Computed values

Task: estimate the DFT (PBEsol) result for C9MgSi9 (P3m1).
Answer: volume 11 Å³/atom

Q: What does Meep, on r2SCAN with the gap of HSE06 give for MgHf2RhPt2Sb3 (P3m1)?
A: The wire-grid extinction ratio at 365 nm is 49.0 dB and the wire-grid transmittance at 365 nm is 60 %.